Task: estimate the r²SCAN result for LaNiCuZn2 [#44].
Answer: ε_2^inter(0.5 eV) 102, ε_2^inter(0.75 eV) 85, ε_2^inter(1 eV) 50, ε_2^inter(1.25 eV) 26, ε_2^inter(1.5 eV) 21 and ε_2^inter(2 eV) 16

Task: estimate the r²SCAN result for Ti3Ni2Pd2P4 [#6].
Answer: atomic volume 14 Å3/atom

Q: What does r²SCAN give for SrCa2PdPt6B2 [#166]?
A: The average QTAIM charge of Sr is 1.40 e, the average QTAIM charge of Ca is 1.41 e, the average QTAIM charge of Pd is -0.50 e, the average QTAIM charge of Pt is -0.73 e and the average QTAIM charge of B is 0.32 e.

Q: What does r²SCAN give for MnFe6Co5 [#65]?
A: The manganese electric field gradient (V_zz) is -0.25 ×10²¹ V/m², the Mn-site field-gradient asymmetry parameter is 0.69, the abs(C_Q) for Mn is 2.00 MHz and the max. NQR freq. (Mn) is 0.558 MHz.